Relaxed structures from a DFT study of MoO2I2 adsorbed on Mo/Si-terminated tetragonal MoSi2(110)

They can include metastable forms and reference structures, such as a clean host or a free molecule. Learned potentials proposed many of the starting structures, and made any amorphous part.

A slab (I2Mo29O2Si56), relaxed in rev-vdW-DF2 with the first 42 atoms held:
89
Lattice="12.0174 0 0 -6.0044 10.4182 0 0 0 22.5" pbc="T T F"
Si 10.746 0.245 6
Mo 8.155 0.744 6
Si 5.564 1.243 6
Si 3.021 1.733 6
Mo 0.43 2.232 6
Si 9.857 2.732 6
Si 7.314 3.222 6
Mo 4.723 3.721 6
Si 2.132 4.22 6
Si -0.411 4.71 6
Mo -3.002 5.209 6
Si 6.424 5.708 6
Si 3.881 6.198 6
Mo 1.29 6.697 6
Si -1.301 7.197 6
Si -3.844 7.686 6
Mo 5.583 8.186 6
Si 2.992 8.685 6
Si 0.449 9.175 6
Mo -2.142 9.674 6
Si -4.733 10.173 6
Mo 0 0 8.274
Si 9.426 0.499 8.274
Si 6.884 0.989 8.274
Mo 4.293 1.488 8.274
Si 1.702 1.988 8.274
Si -0.841 2.477 8.274
Mo 8.585 2.977 8.274
Si 5.994 3.476 8.274
Si 3.451 3.966 8.274
Mo 0.86 4.465 8.274
Si -1.731 4.964 8.274
Si 7.744 5.454 8.274
Mo 5.153 5.953 8.274
Si 2.562 6.452 8.274
Si 0.019 6.942 8.274
Mo -2.572 7.441 8.274
Si 6.854 7.941 8.274
Si 4.312 8.431 8.274
Mo 1.721 8.93 8.274
Si -0.871 9.429 8.274
Si -3.413 9.919 8.274
Mo 8.151 0.731 10.527
Mo 0.433 2.247 10.528
Mo 4.725 3.731 10.524
Mo -3 5.221 10.526
Si 3.905 6.193 10.525
Mo 1.29 6.698 10.55
Si -1.325 7.202 10.525
Mo 5.58 8.175 10.525
Mo -2.145 9.664 10.524
Si 10.742 0.248 10.563
Si 5.567 1.25 10.566
Si 3.016 1.727 10.566
Si 9.859 2.729 10.564
Si 7.313 3.223 10.567
Si 2.127 4.203 10.574
Si -0.412 4.693 10.578
Si 6.445 5.701 10.572
Si -3.865 7.694 10.572
Si 2.993 8.702 10.578
Si 0.453 9.193 10.576
Si -4.734 10.172 10.567
Mo 4.291 1.488 12.705
Mo 8.59 2.981 12.703
Mo 5.114 5.956 12.732
Si 2.626 6.44 12.696
Si -0.046 6.957 12.695
Mo -2.535 7.439 12.733
Mo 6.006 10.414 12.703
Si 9.393 0.533 12.837
Si 6.91 1.019 12.842
Si 1.672 1.958 12.842
Si -0.81 2.444 12.838
Si 3.493 3.913 12.797
Si -1.798 4.936 12.805
Si 4.376 8.459 12.805
Si -0.914 9.483 12.797
Si 5.986 3.482 12.853
Mo 0.865 4.489 12.929
Si 7.755 5.458 12.866
Si 6.841 7.937 12.866
Mo 1.713 8.908 12.928
Si -3.408 9.913 12.853
Mo 1.293 6.699 14.781
O 0.907 4.837 14.909
O 1.645 8.566 14.91
I 4.026 6.154 15.479
I -1.45 7.246 15.477

A slab (I2Mo29O2Si56), relaxed in rev-vdW-DF2 with the first 42 atoms held:
89
Lattice="12.0174 0 0 -6.0044 10.4182 0 0 0 22.5" pbc="T T F"
Si 10.746 0.245 6
Mo 8.155 0.744 6
Si 5.564 1.243 6
Si 3.021 1.733 6
Mo 0.43 2.232 6
Si 9.857 2.732 6
Si 7.314 3.222 6
Mo 4.723 3.721 6
Si 2.132 4.22 6
Si -0.411 4.71 6
Mo -3.002 5.209 6
Si 6.424 5.708 6
Si 3.881 6.198 6
Mo 1.29 6.697 6
Si -1.301 7.197 6
Si -3.844 7.686 6
Mo 5.583 8.186 6
Si 2.992 8.685 6
Si 0.449 9.175 6
Mo -2.142 9.674 6
Si -4.733 10.173 6
Mo 0 0 8.274
Si 9.426 0.499 8.274
Si 6.884 0.989 8.274
Mo 4.293 1.488 8.274
Si 1.702 1.988 8.274
Si -0.841 2.477 8.274
Mo 8.585 2.977 8.274
Si 5.994 3.476 8.274
Si 3.451 3.966 8.274
Mo 0.86 4.465 8.274
Si -1.731 4.964 8.274
Si 7.744 5.454 8.274
Mo 5.153 5.953 8.274
Si 2.562 6.452 8.274
Si 0.019 6.942 8.274
Mo -2.572 7.441 8.274
Si 6.854 7.941 8.274
Si 4.312 8.431 8.274
Mo 1.721 8.93 8.274
Si -0.871 9.429 8.274
Si -3.413 9.919 8.274
Mo 8.149 0.755 10.509
Mo 0.421 2.251 10.525
Si 2.115 4.233 10.529
Mo -2.994 5.213 10.507
Mo 1.3 6.682 10.546
Mo 5.586 8.18 10.527
Mo -2.14 9.667 10.511
Si 10.737 0.253 10.553
Si 5.575 1.234 10.572
Si 3.008 1.698 10.559
Si 9.851 2.733 10.563
Si 7.314 3.235 10.555
Mo 4.733 3.729 10.561
Si -0.416 4.714 10.587
Si 6.432 5.713 10.576
Si 3.896 6.201 10.625
Si -1.29 7.197 10.553
Si -3.851 7.693 10.568
Si 2.992 8.698 10.557
Si 0.449 9.181 10.561
Si -4.739 10.168 10.561
Si 3.293 3.735 12.633
Mo 11.988 0.008 12.697
Mo 4.264 1.413 12.734
Mo 8.562 3.011 12.704
Mo -2.556 7.436 12.689
Mo 1.722 8.948 12.712
Si 9.399 0.534 12.812
Si 6.896 0.966 12.842
Si 1.619 1.902 12.845
Si -0.852 2.478 12.823
Mo 0.875 4.445 12.817
Si -1.759 4.97 12.818
Si 7.795 5.488 12.782
Si 0.015 6.978 12.828
Si 4.31 8.496 12.804
Si -0.89 9.409 12.822
Si -3.416 9.866 12.817
Si 6.018 3.33 12.928
Mo 5.159 6.059 12.885
Si 2.526 6.56 12.862
Si 6.839 8 12.866
O 5.514 4.392 14.171
Mo 3.498 4.932 14.707
O 4.495 6.446 14.875
I 3.799 2.149 15.542
I 0.906 4.8 15.672

A slab (I2Mo29O2Si56), relaxed in rev-vdW-DF2 with the first 42 atoms held:
89
Lattice="12.0174 0 0 -6.0044 10.4182 0 0 0 22.5" pbc="T T F"
Si 10.746 0.245 6
Mo 8.155 0.744 6
Si 5.564 1.243 6
Si 3.021 1.733 6
Mo 0.43 2.232 6
Si 9.857 2.732 6
Si 7.314 3.222 6
Mo 4.723 3.721 6
Si 2.132 4.22 6
Si -0.411 4.71 6
Mo -3.002 5.209 6
Si 6.424 5.708 6
Si 3.881 6.198 6
Mo 1.29 6.697 6
Si -1.301 7.197 6
Si -3.844 7.686 6
Mo 5.583 8.186 6
Si 2.992 8.685 6
Si 0.449 9.175 6
Mo -2.142 9.674 6
Si -4.733 10.173 6
Mo 0 0 8.274
Si 9.426 0.499 8.274
Si 6.884 0.989 8.274
Mo 4.293 1.488 8.274
Si 1.702 1.988 8.274
Si -0.841 2.477 8.274
Mo 8.585 2.977 8.274
Si 5.994 3.476 8.274
Si 3.451 3.966 8.274
Mo 0.86 4.465 8.274
Si -1.731 4.964 8.274
Si 7.744 5.454 8.274
Mo 5.153 5.953 8.274
Si 2.562 6.452 8.274
Si 0.019 6.942 8.274
Mo -2.572 7.441 8.274
Si 6.854 7.941 8.274
Si 4.312 8.431 8.274
Mo 1.721 8.93 8.274
Si -0.871 9.429 8.274
Si -3.413 9.919 8.274
Mo 8.155 0.744 10.521
Mo 0.425 2.217 10.535
Mo 4.723 3.697 10.534
Mo -3 5.208 10.518
Mo 1.289 6.699 10.518
Mo 5.582 8.209 10.534
Mo -2.137 9.69 10.535
Si 10.736 0.249 10.592
Si 5.574 1.239 10.592
Si 3.045 1.728 10.554
Si 9.848 2.732 10.555
Si 7.308 3.224 10.569
Si 2.135 4.241 10.56
Si -0.423 4.718 10.564
Si 6.422 5.703 10.562
Si 3.883 6.203 10.562
Si -1.289 7.189 10.564
Si -3.847 7.666 10.56
Si 2.998 8.683 10.569
Si 0.457 9.175 10.555
Si -4.757 10.178 10.554
Si 1.754 2.105 12.679
Mo 8.585 2.97 12.711
Mo 0.861 4.465 12.731
Mo 5.153 5.953 12.705
Mo -2.573 7.442 12.731
Mo 1.721 8.937 12.711
Si -3.466 9.803 12.679
Si 9.39 0.492 12.839
Si 6.921 0.997 12.84
Si -0.896 2.505 12.797
Si 3.487 4.041 12.817
Si -1.75 4.962 12.836
Si 7.776 5.429 12.834
Si 2.53 6.478 12.834
Si 0.039 6.945 12.836
Si 6.819 7.866 12.817
Si -0.815 9.402 12.797
Mo 0.041 0.003 12.91
Mo 4.252 1.486 12.909
Si 5.966 3.487 12.853
Si 4.34 8.419 12.854
Mo 2.147 0.747 14.719
O 0.358 0.139 14.911
O 3.939 1.341 14.912
I 1.223 3.387 15.441
I -2.933 8.522 15.439

A slab (I2Mo29O2Si56), relaxed in rev-vdW-DF2 with the first 42 atoms held:
89
Lattice="12.0174 0 0 -6.0044 10.4182 0 0 0 22.5" pbc="T T F"
Si 10.746 0.245 6
Mo 8.155 0.744 6
Si 5.564 1.243 6
Si 3.021 1.733 6
Mo 0.43 2.232 6
Si 9.857 2.732 6
Si 7.314 3.222 6
Mo 4.723 3.721 6
Si 2.132 4.22 6
Si -0.411 4.71 6
Mo -3.002 5.209 6
Si 6.424 5.708 6
Si 3.881 6.198 6
Mo 1.29 6.697 6
Si -1.301 7.197 6
Si -3.844 7.686 6
Mo 5.583 8.186 6
Si 2.992 8.685 6
Si 0.449 9.175 6
Mo -2.142 9.674 6
Si -4.733 10.173 6
Mo 0 0 8.274
Si 9.426 0.499 8.274
Si 6.884 0.989 8.274
Mo 4.293 1.488 8.274
Si 1.702 1.988 8.274
Si -0.841 2.477 8.274
Mo 8.585 2.977 8.274
Si 5.994 3.476 8.274
Si 3.451 3.966 8.274
Mo 0.86 4.465 8.274
Si -1.731 4.964 8.274
Si 7.744 5.454 8.274
Mo 5.153 5.953 8.274
Si 2.562 6.452 8.274
Si 0.019 6.942 8.274
Mo -2.572 7.441 8.274
Si 6.854 7.941 8.274
Si 4.312 8.431 8.274
Mo 1.721 8.93 8.274
Si -0.871 9.429 8.274
Si -3.413 9.919 8.274
Mo 8.156 0.759 10.519
Si 9.844 2.735 10.545
Mo 4.729 3.727 10.509
Mo 9.014 5.198 10.541
Mo 1.291 6.684 10.517
Mo 5.582 8.179 10.507
Mo -2.151 9.676 10.529
Si 10.752 0.219 10.573
Si 5.572 1.245 10.554
Si 3.031 1.734 10.552
Mo 0.429 2.243 10.574
Si 7.309 3.228 10.576
Si 2.141 4.222 10.57
Si -0.407 4.711 10.583
Si 6.422 5.711 10.561
Si 3.877 6.204 10.564
Si -1.305 7.209 10.574
Si -3.852 7.691 10.564
Si 2.989 8.681 10.553
Si 0.441 9.179 10.554
Si -4.732 10.163 10.592
Mo 4.312 1.513 12.698
Mo 5.151 5.965 12.709
Mo 1.707 8.932 12.691
Si 9.35 0.425 12.799
Si 6.885 0.97 12.807
Si 1.811 1.99 12.789
Si -0.956 2.296 12.772
Mo 8.591 2.967 12.797
Si 5.964 3.486 12.822
Si 3.491 4 12.809
Mo 0.864 4.513 12.831
Si -1.739 5.053 12.796
Si 7.707 5.449 12.818
Si 2.536 6.476 12.829
Si 0.052 7.008 12.803
Mo -2.573 7.44 12.757
Si 6.839 7.954 12.802
Si 4.32 8.425 12.81
Si -0.908 9.46 12.849
Mo 6.004 10.39 12.77
Si -3.376 9.934 12.875
O -0.472 1.776 14.4
Mo -1.048 3.682 14.737
O 0.651 4.332 14.833
I -1.982 6.441 15.515
I 8.428 2.858 15.634

A slab (I2Mo29O2Si56), relaxed in rev-vdW-DF2 with the first 42 atoms held:
89
Lattice="12.0174 0 0 -6.0044 10.4182 0 0 0 22.5" pbc="T T F"
Si 10.746 0.245 6
Mo 8.155 0.744 6
Si 5.564 1.243 6
Si 3.021 1.733 6
Mo 0.43 2.232 6
Si 9.857 2.732 6
Si 7.314 3.222 6
Mo 4.723 3.721 6
Si 2.132 4.22 6
Si -0.411 4.71 6
Mo -3.002 5.209 6
Si 6.424 5.708 6
Si 3.881 6.198 6
Mo 1.29 6.697 6
Si -1.301 7.197 6
Si -3.844 7.686 6
Mo 5.583 8.186 6
Si 2.992 8.685 6
Si 0.449 9.175 6
Mo -2.142 9.674 6
Si -4.733 10.173 6
Mo 0 0 8.274
Si 9.426 0.499 8.274
Si 6.884 0.989 8.274
Mo 4.293 1.488 8.274
Si 1.702 1.988 8.274
Si -0.841 2.477 8.274
Mo 8.585 2.977 8.274
Si 5.994 3.476 8.274
Si 3.451 3.966 8.274
Mo 0.86 4.465 8.274
Si -1.731 4.964 8.274
Si 7.744 5.454 8.274
Mo 5.153 5.953 8.274
Si 2.562 6.452 8.274
Si 0.019 6.942 8.274
Mo -2.572 7.441 8.274
Si 6.854 7.941 8.274
Si 4.312 8.431 8.274
Mo 1.721 8.93 8.274
Si -0.871 9.429 8.274
Si -3.413 9.919 8.274
Mo 8.154 0.749 10.52
Mo 0.425 2.244 10.512
Mo 4.709 3.726 10.522
Mo -2.989 5.215 10.546
Si 6.392 5.728 10.509
Mo 1.299 6.701 10.503
Si -1.298 7.202 10.549
Mo -2.141 9.672 10.514
Si 10.746 0.252 10.567
Si 5.557 1.237 10.562
Si 3.009 1.732 10.556
Si 9.869 2.735 10.578
Si 7.303 3.194 10.561
Si 2.124 4.22 10.562
Si -0.413 4.723 10.566
Si 3.874 6.197 10.595
Si -3.856 7.699 10.621
Mo 5.586 8.174 10.561
Si 3.004 8.685 10.564
Si 0.448 9.181 10.559
Si -4.739 10.181 10.568
Si 7.582 5.261 12.562
Mo -0.004 0.024 12.721
Mo 4.266 1.473 12.702
Mo 0.839 4.495 12.713
Si 0.057 6.959 12.749
Mo 1.724 8.922 12.695
Si 9.4 0.462 12.821
Si 6.896 0.96 12.815
Si 1.675 2.005 12.819
Si -0.821 2.477 12.832
Mo 8.568 2.946 12.758
Si 5.907 3.378 12.838
Si 3.44 3.947 12.818
Mo 5.166 5.886 12.803
Si 2.535 6.46 12.821
Mo -2.562 7.481 12.776
Si -0.875 9.437 12.82
Si -3.409 9.919 12.804
Si 4.336 8.453 12.86
Si -1.71 4.88 13.011
Si 6.878 8.065 13.06
O -2.225 6.024 14.244
Mo 7.851 6.535 14.878
I 8.105 3.67 15.53
I 5.178 6.124 15.635
O -3.744 7.772 15.97
